Computed values

We ran GGA-PBEsol on trigonal Be3Mg3S5Te (space group P3m1) and found that its Debye temperature from elastic constants is 378.2 K.